Calculated properties

We ran DFT (PBEsol) on Al/P co-substituted Pca2₁ Hf0.5Zr0.5O2 (Al on 6.25% of cation sites, P on 6.25% of cation sites) (stress-free, one quasi-random Hf14Zr14Al2P2O64 cell, single domain, axis 1 the long one and 3 along the polarization as counted from fluorite) (remark: not checked against measurements) and found that its elastic stiffness constant C11 is 297 GPa, its elastic stiffness constant C22 is 316 GPa, its elastic stiffness constant C33 is 322 GPa, its elastic stiffness constant C23 is 129 GPa, its elastic stiffness constant C13 is 107 GPa and its elastic stiffness constant C12 is 116 GPa.